At the HSE06 hybrid DFT level, Au$_2$HgSiS$_3$Se (space group Cm, No. 8) shows an average of the 4 shortest interatomic distances from the Au site of 2.693 Å.
According to r2SCAN meta-GGA, Au2Al2Se3Te (space group C2) has an average of the 4 shortest interatomic distances from the Au site of 2.718 Å.
At the HSE06 hybrid DFT level, Au$_2$Al$_2$SSe$_3$ (space group C2, No. 5) shows an average of the 4 shortest interatomic distances from the Au site of 2.716 Å.
At the r2SCAN meta-GGA level, Au$_3$PSSe$_3$ (space group Cm, No. 8) shows an average of the 4 shortest interatomic distances from the Au site of 2.653 Å.
At the HSE06 hybrid DFT level, Au$_2$HgSiS$_3$Te (space group Cm, No. 8) shows an average of the 4 shortest interatomic distances from the Au site of 2.691 Å.
According to HSE06 hybrid DFT, Au2Ga2Se3Te (space group C2) has an average of the 4 shortest interatomic distances from the Au site of 2.708 Å.